Calculated properties

- Si(100)-(2×1), with one H on each dimer atom, one impact of a neutral 15 eV Ar atom, incident along the normal, aimed at a point 0.1 Å from the middle of the widest gap between the top atoms, on a line that passes 1.91 Å from Si 1.2 Å below the top and 0.15 Å from Si 2.5 Å below the top, slab at 0 K, depths below the host's highest atom, negative above it: r²SCAN molecular dynamics (remark: one trajectory, not a mean) gain in potential energy (at 490.3 fs) 3.67 eV, gain in potential energy (at 532.1 fs) 5.59 eV